First-principles data

[PET-OMAD-S (machine-learned potential)] orthorhombic C1 Hf4 N3 [Cmmm, #65], ε_biax = +3% in the (100) plane, all other strains zero: total energy per atom referenced to zero strain = 36.52 meV atom⁻¹, half-trace of the in-plane stress tensor (compression negative) = 15.91 GPa
[PBEsol] monoclinic Ga1 In3 N4 [Cm, #8], -2.4% biaxial strain parallel to (100): total energy per atom referenced to zero strain = 15.18 meV atom⁻¹, half-trace of the in-plane stress tensor (compression negative) = -7.077 GPa
[EAM (force field)] MoSi2-type TaNi2, +0.75% biaxial strain parallel to (100): total energy per atom referenced to zero strain = -0.245 meV atom⁻¹, half-trace of the in-plane stress tensor (compression negative) = -0.375 GPa
[EAM (force field)] orthorhombic Mo3 W4 [Fmm2, #42], uniaxially strained by +2% along [010]: total energy per atom referenced to zero strain = 7.122 meV atom⁻¹, axial stress under uniaxial loading (tensile positive) = 7.239 GPa
[LDA] Sn2GeSi [R3m], +3.6% biaxial strain in the (0001) plane: total energy per atom referenced to zero strain = 26.48 meV atom⁻¹, half-trace of the in-plane stress tensor (compression negative) = 4.013 GPa
[PBE] cubic BaTiO3 [Pm-3m], +1.6% biaxial strain in the (110) plane: total energy per atom referenced to zero strain = 6.785 meV atom⁻¹, half-trace of the in-plane stress tensor (compression negative) = 5.271 GPa
[PET-MAD-S 1.6 (machine-learned potential)] cubic Cd1 Hg3 Se4 [P-43m, #215], ε_biax = -1.5% in the (001) plane, all other strains zero: total energy per atom referenced to zero strain = 4.176 meV atom⁻¹, half-trace of the in-plane stress tensor (compression negative) = -1.567 GPa
[PBE] Ga2TeS [Ima2], +1.5% biaxial strain in the (001) plane: total energy per atom referenced to zero strain = 1.545 meV atom⁻¹, half-trace of the in-plane stress tensor (compression negative) = 0.635 GPa